Simulation summary

PW6B95-D3(BJ)//ωB97X-D3(BJ) predicts that the exchange reaction RhH2Cl(g) + SiH4(g) → RhH3(g) + SiH3Cl(g) (remark: not checked against measurements) has a reaction enthalpy at 298 K of -46.6 kJ/mol.